H/Si(100)-(2×1) at 1 ML coverage (one H on each dimerized Si), band of the bend of CH bonded to two C and Ru (mixed with the C-C stretch of CH bonded to two C and Ru; the highest in wavenumber of 6 such; 2 modes per cell) at the reacting site after the step Si-H* + RuCp2 → Si-Ru(C5H5)* + CpH, 1.2 nm² cell
functional: r²SCAN+rVV10
remark: the product may have lower forms
contrib. of named motion to band: 54 %

hydroxylated α-cristobalite SiO₂(101) (single silanols, 4.9 OH/nm²), band of the Hf-O stretch of OH bonded to Hf (mixed with the bend of OH bonded to Hf; the lower in wavenumber of 2 such; one mode per cell) at the reacting site before the step O-Hf(C5H5)(OH)2* + H2O → O-Hf(OH)3* + CpH (earlier: HfCp(NMe2)3 binds at O-H and loses NMe2 as HNMe2, then H2O replaces the grafted group's NMe2 with OH, releasing HNMe2 (twice)), 1.6 nm² cell
functional: r²SCAN+rVV10
remark: less sure, as it couples to atoms that were held
contrib. of named motion to band: 47 %